Task: estimate the LAK result for Tl2SeO4 (Pnma).
Answer: theoretical least direct gap 4.00 eV